First-principles data

| Compound | Symmetry | Functional | Remark | Magnetization M [μB/atom] |
|---|---|---|---|---|
| Pt4Al | #87 | DFT (PBE) | - | 0.00 |
| Ca4P2O | I4/mmm | r²SCANh | - | 0.00 |
| Y2Se3 | #70 | DFT (PBE) | - | 0.00 |
| PbAs2S4 | #1 | DFT (PBE) | - | 0.00 |
| MgSnAsP | #24 | r²SCAN+rVV10 | - | 0.00 |
| Mn2(CO3)(SO3) | #26 | r²SCAN+U | - | 0.00 |
| TiMoNi2B2 | #31 | r2SCAN meta-GGA | - | 0.00 |
| TiOsSi | #189 | DFT (PBE) | - | 0.00 |
| RbCrH2O | #40 | HSE06 hybrid DFT | - | 0.00 |
| Lu2BiZrO4 | #123 | r2SCAN meta-GGA | - | 0.00 |
| NbCoB | #129 | r2SCAN meta-GGA | - | 0.00 |
| β-brass (CuZn) | Pm-3m | r2SCAN meta-GGA | - | 0.00 |
| Ca(OH)Cl·5H2O | C2 | r2SCAN meta-GGA | - | 0.00 |
| KCaCuF6 | #166 | r2SCAN meta-GGA | - | 0.00 |
| TiTa2MoP4 | #25 | r²SCAN+rVV10 | - | 0.00 |
| LiAlSiO4 | #20 | r2SCAN meta-GGA | - | 0.00 |
| CsSnI3 | #148 | HSE06 hybrid DFT | - | 0.00 |
| Cs3Ag(CN)2 | #164 | r2SCAN meta-GGA | - | 0.00 |
| Eu5Nb4MoO20 | #15 | r2SCAN meta-GGA | the magnetic order is undecided | 1.03 |
| MnBr2 | #164 | r²SCAN+U | - | 0.00 |
| Pd2Se3 | #59 | r²SCAN+rVV10 | - | 0.00 |
| LiLu4RhSi4 | #11 | DFT (PBE) | - | 0.00 |
| Rb2LiIrF6 | #225 | r2SCAN meta-GGA | - | 0.00 |
| WMo2C3 | #189 | r2SCAN meta-GGA | - | 0.00 |
| hexagonal Nd2O3 | - | r2SCAN meta-GGA | 4f moments left out | 0.00 |
| InSnCl3 | #33 | HSEsol | - | 0.00 |
| CuAu-ordered GaSb0.5As0.5 | - | r2SCAN meta-GGA | - | 0.00 |
| CsSbTeO6 | #149 | r2SCAN meta-GGA | - | 0.00 |
| GdSiTe3 | #148 | r²SCAN+rVV10 | - | 0.00 |
| rock-salt AgF | #225 | DFT (PBE) | - | 0.00 |
| LiLa2Pt3 | #166 | DFT (PBE) | - | 0.00 |
| MgIrZn2 | #139 | r2SCAN meta-GGA | - | 0.00 |